{"compound": "orthorhombic N5Ta3", "system": "In_Ta defect, on the 8f site with 6 N neighbours at a mean 2.09 Å, with the pure elements as reservoirs", "method": "r²SCAN with HSE06 band edges", "remark": "not checked against measurements", "formation energy (E_F = E_g/2) [eV]": 5.92, "defect charge state q (E_F at midgap) [e]": -2}
{"compound": "GaInO4Zn", "space_group": "R3m, No. 160", "system": "Ar_i defect, with the pure elements as reservoirs", "method": "rev-vdW-DF2 with HSE06 band edges", "remark": "a lower state may be missing; not checked against measurements", "formation energy (E_F = E_g/2) [eV]": 5.09, "defect charge state q (E_F at midgap) [e]": 2}
{"compound": "t-HfO2", "system": "Al_Hf defect, with the pure elements as reservoirs", "method": "r²SCAN with HSE06 band edges", "remark": "not checked against measurements", "formation energy (E_F = E_g/2) [eV]": 2.67, "defect charge state q (E_F at midgap) [e]": -1}
{"compound": "α-Al2O3", "space_group": "R-3c", "system": "Li on Al's site, with the pure elements as reservoirs", "method": "rev-vdW-DF2 with HSE06 band edges", "remark": "not checked against measurements", "formation energy (E_F = E_g/2) [eV]": 2.73, "defect charge state q (E_F at midgap) [e]": -2}